First-principles data

gas-phase insertion SiH(N(CH3)2)3 + GeH2 → CH3N(CH3)Si(GeH3)(N(CH3)2)N(CH3)CH3; ωB97X-D3(BJ); Hirshfeld atomic charge q(Si) in the product 0.36 e; Hirshfeld atomic charge q(Ge) in the product 0.12 e